Calculated properties

According to r2SCAN+rVV10, the ligand transfer F* + SiHCl(CH3)2 → H* + SiFCl(CH3)2, which hands H to a top Al atom (originally bonded to 2 O and 2 F) on amorphous Al2O3 with 7.2 F per nm² (1.11 nm² cell) (remark: one patch of a glass that a learned potential made; the surface is metastable, as it has a lower form) has an interatomic H-Al distance in the activated complex (bond made by the reaction) of 1.76 angstrom, an interatomic Si-F distance in the activated complex (bond made by the reaction) of 2.02 angstrom, a Si-H separation at the saddle point (bond broken in the reaction) of 1.62 angstrom, a F-Al separation at the saddle point (bond broken in the reaction) of 1.76 angstrom and a minimum possible magnitude of the TS imaginary frequency of 104 cm⁻¹.